When Nb2V3Ga (space group Cm) is calculated with r²SCAN, the calculated density is 7.46 g/cm^3, the energy above the lowest-energy combination of other phases is 21 meV per atom, the cohesive energy E<sub>c</sub> is 5.14 eV per atom and the N(E<sub>F</sub>) is 0.86 per eV per atom.
When SiSnTe<sub>5</sub> (space group I-4, no. 82) is calculated with r²SCAN, the calculated density is 5.78 g/cm^3, the energy above the lowest-energy combination of other phases is 132 meV per atom, the cohesive energy E<sub>c</sub> is 2.76 eV per atom and the N(E<sub>F</sub>) is 0.23 per eV per atom.
We ran r²SCAN on YZnGa intermetallic (space group P6<sub>3</sub>mc, no. 186) and found that its calculated density is 6.21 g/cm^3, its energy above the lowest-energy combination of other phases is -44 meV per atom, its cohesive energy E<sub>c</sub> is 3.49 eV per atom and its N(E<sub>F</sub>) is 0.12 per eV per atom.
We ran r2SCAN+rVV10 on Li<sub>2</sub>PbSnTe<sub>3</sub> (lithium lead tin telluride) (space group Pnma, no. 62) and found that its calculated density is 5.74 g/cm^3 and its cohesive energy E<sub>c</sub> is 3.09 eV per atom.
When Bi<sub>8</sub>Te<sub>3</sub> (bismuth telluride) (space group R-3m, no. 166) is calculated with rev-vdW-DF2, the calculated density is 8.79 g/cm^3, the energy above the lowest-energy combination of other phases is 15 meV per atom and the N(E<sub>F</sub>) is 0.05 per eV per atom.
When Na<sub>4</sub>In<sub>2</sub>H (sodium indium hydride) (space group Cmmm, no. 65) is calculated with r2SCAN+rVV10, the calculated density is 3.26 g/cm^3, the cohesive energy E<sub>c</sub> is 1.91 eV per atom and the N(E<sub>F</sub>) is 0.341 per eV per atom.
We ran r²SCAN on CsCl-type IrSc and found that its calculated density is 11.88 g/cm^3, its cohesive energy E<sub>c</sub> is 6.70 eV per atom and its N(E<sub>F</sub>) is 0.186 per eV per atom.
When YRhGe<sub>2</sub> (yttrium rhodium germanide) (space group Immm, no. 71) is calculated with r²SCAN, the calculated density is 7.44 g/cm^3, the energy above the lowest-energy combination of other phases is -13 meV per atom, the cohesive energy E<sub>c</sub> is 5.23 eV per atom and the N(E<sub>F</sub>) is 0.25 per eV per atom.
In the lab, Cl2OW (monoclinic) shows a density of 5.92 g/cm³. When Cl<sub>2</sub>OW (space group C2/m, no. 12) is calculated with r2SCAN+rVV10, the calculated density is 5.94 g/cm^3, the energy above the lowest-energy combination of other phases is -17 meV per atom, the cohesive energy E<sub>c</sub> is 4.99 eV per atom and the N(E<sub>F</sub>) is 0.26 per eV per atom.
When MoAs (molybdenum arsenide) (space group P-6m2, no. 187) is calculated with r2SCAN+rVV10, the calculated density is 8.86 g/cm^3, the energy above the lowest-energy combination of other phases is 28 meV per atom, the cohesive energy E<sub>c</sub> is 4.83 eV per atom and the N(E<sub>F</sub>) is 0.41 per eV per atom.
We ran PBEsol on BH<sub>3</sub>Na (space group C2/m, no. 12) and found that its calculated density is 1.29 g/cm^3.
We ran r²SCAN on HfPd<sub>5</sub> intermetallic (space group Cmmm, no. 65) and found that its calculated density is 12.64 g/cm^3, its energy above the lowest-energy combination of other phases is -16 meV per atom, its cohesive energy E<sub>c</sub> is 5.12 eV per atom and its N(E<sub>F</sub>) is 0.29 per eV per atom.
We ran r²SCAN on Mg<sub>2</sub>Zn<sub>3</sub>Ga intermetallic (space group P6<sub>3</sub>/mmc, no. 194) and found that its calculated density is 5.29 g/cm^3, its energy above the lowest-energy combination of other phases is 24 meV per atom, its cohesive energy E<sub>c</sub> is 1.92 eV per atom and its N(E<sub>F</sub>) is 0.24 per eV per atom.
When I<sub>2</sub>NaO<sub>6</sub>Rb (space group R3, no. 146) is calculated with r²SCAN, the calculated density is 4.30 g/cm^3, the energy above the lowest-energy combination of other phases is 23 meV per atom and the cohesive energy E<sub>c</sub> is 3.10 eV per atom.
Experiment gives CaO4W (I41/a) a density of 6.1 g/cm³ (scheelite, single crystal). We ran r²SCAN on scheelite-type CaO<sub>4</sub>W and found that its calculated density is 6.14 g/cm^3 and its cohesive energy E<sub>c</sub> is 6.44 eV per atom.
Experiment gives ZrBr4 (Pa-3) a cohesive energy of 3.75 eV per atom (heats of formation). Experiment gives ZrBr4 (phase not stated) a density of 3.98 g/cm³ (cubic). We ran r2SCAN+rVV10 on ZrBr4 (space group I-42m) and found that its calculated density is 3.74 g/cm^3 and its cohesive energy E<sub>c</sub> is 3.87 eV per atom.
We ran PBEsol on BaGe2F (space group P4/nmm) and found that its calculated density is 5.76 g/cm^3 and its N(E<sub>F</sub>) is 0.15 per eV per atom.
As measured, WP (MnP-type, Pnma) has a density of 12.3 g/cm³. We ran r²SCAN on WP (space group P-6m2) and found that its calculated density is 12.34 g/cm^3, its energy above the lowest-energy combination of other phases is -94 meV per atom, its cohesive energy E<sub>c</sub> is 6.10 eV per atom and its N(E<sub>F</sub>) is 0.36 per eV per atom.
When CaGeRhSi (space group Cmcm, no. 63) is calculated with r²SCAN, the calculated density is 5.31 g/cm^3, the cohesive energy E<sub>c</sub> is 4.70 eV per atom and the N(E<sub>F</sub>) is 0.383 per eV per atom.
When BN (phase not stated) is measured, the density is 2.25 g/cm³ (300 K). When BN (space group R-3m, no. 166) is calculated with optB86b-vdW, the calculated density is 2.30 g/cm^3.
When AsNaTe<sub>2</sub>Zr<sub>2</sub> (space group R-3m, no. 166) is calculated with r2SCAN+rVV10, the calculated density is 5.95 g/cm^3, the energy above the lowest-energy combination of other phases is -46 meV per atom, the cohesive energy E<sub>c</sub> is 4.77 eV per atom and the N(E<sub>F</sub>) is 0.30 per eV per atom.
When LiSrSn<sub>2</sub> intermetallic (space group Cmcm, no. 63) is calculated with r²SCAN, the calculated density is 5.10 g/cm^3, the energy above the lowest-energy combination of other phases is 17 meV per atom, the cohesive energy E<sub>c</sub> is 3.06 eV per atom and the N(E<sub>F</sub>) is 0.29 per eV per atom.
We ran r²SCAN on K2ScInTe4 (space group P2/m) and found that its calculated density is 4.63 g/cm^3 and its cohesive energy E<sub>c</sub> is 3.27 eV per atom.
We ran r2SCAN+rVV10 on CaHf<sub>2</sub>Se<sub>4</sub> (calcium hafnium selenide) (space group P2/m, no. 10) and found that its calculated density is 7.06 g/cm^3, its energy above the lowest-energy combination of other phases is 66 meV per atom, its cohesive energy E<sub>c</sub> is 5.43 eV per atom and its N(E<sub>F</sub>) is 0.37 per eV per atom.
We ran rev-vdW-DF2 on AgCa<sub>2</sub>SbTe<sub>4</sub> (space group Cmmm, no. 65) and found that its calculated density is 5.64 g/cm^3, its energy above the lowest-energy combination of other phases is 36 meV per atom and its N(E<sub>F</sub>) is 0.07 per eV per atom.
We ran r2SCAN+rVV10 on KBa<sub>4</sub>Ta<sub>3</sub>S<sub>12</sub> (potassium barium tantalum sulfide) (space group P1, no. 1) and found that its calculated density is 4.09 g/cm^3, its energy above the lowest-energy combination of other phases is 48 meV per atom and its cohesive energy E<sub>c</sub> is 5.33 eV per atom.
We ran r²SCAN on NaLi<sub>2</sub>Au intermetallic (space group Fm-3m, no. 225) and found that its calculated density is 5.46 g/cm^3, its energy above the lowest-energy combination of other phases is 47 meV per atom, its cohesive energy E<sub>c</sub> is 2.21 eV per atom and its N(E<sub>F</sub>) is 0.30 per eV per atom.
Experiment gives LiNH2 (I-4) a density of 1.178 g/cm³ (tetragonal). When LiNH2 (space group I-4) is calculated with r2SCAN+D3, the calculated density is 1.26 g/cm^3 and the energy above the lowest-energy combination of other phases is -79 meV per atom.
When LiMgH3 (space group Pnma) is calculated with r²SCAN, the calculated density is 1.23 g/cm^3 and the cohesive energy E<sub>c</sub> is 2.38 eV per atom.
We ran optB86b-vdW on BrNbSe (space group P6<sub>3</sub>mc, no. 186) and found that its calculated density is 6.27 g/cm^3 and its energy above the lowest-energy combination of other phases is 17 meV per atom.
When K3Pd7B2 (space group R-3m) is calculated with r²SCAN, the calculated density is 6.93 g/cm^3, the energy above the lowest-energy combination of other phases is -24 meV per atom, the cohesive energy E<sub>c</sub> is 3.86 eV per atom and the N(E<sub>F</sub>) is 0.23 per eV per atom.
When Tl17O7Br3 (space group P63/mmc) is calculated with r2SCAN+rVV10, the calculated density is 9.55 g/cm^3, the energy above the lowest-energy combination of other phases is 18 meV per atom and the cohesive energy E<sub>c</sub> is 3.11 eV per atom.